First-principles data

* baddeleyite (ZrO2), Ni incorporated on the Zr sublattice (NiZr), charge 0, spin 1, about C1 symmetry, nucleus: Zr with 7 O at 2.05 to 2.28 Å, 3.87 Å from the atom with the most spin: PBEsol on HSE06 geometries (remark: hardly checked against measurements for such a metal; a lower, rearranged state exists; not a gapped ground state in this method; the isotropic part lacks core polarization) axial ⁹¹Zr hyperfine coupling b (A∥ = a + 2b) -0.18 MHz